compound	symmetry	case	method	near-Fermi-level density of states (DOS, window half-width ≈ 0.4 eV) [states/eV per atom]
ZrNb3C4	R-3m	point defect B_C (next to 3 Nb and 3 Zr), 1/16 substitution	r2SCAN	0.323